DFT results

LDA run on Pb₂Pt₂SSe₃ (P4mm) finished: enthalpy of formation = -0.3 eV atom⁻¹
vdW-DF2 run on Ir3Si4 (C2/m) (remark: doubtful: it includes the strain energy of another functional's geometry) finished: enthalpy of formation = -0.2 eV atom⁻¹
SOGGA11 run on Cu₂GeTe₃ (Cm) (remark: doubtful: it includes the strain energy of another functional's geometry) finished: enthalpy of formation = 0.0 eV atom⁻¹; vs expt.: Cu2GeTe3 (phase not stated): formation enthalpy -92 kJ/mol, or -0.159 eV/atom (298 K, EMF)
r2SCAN run on Al₅NPAs₃ (R3m) finished: enthalpy of formation = -0.6 eV atom⁻¹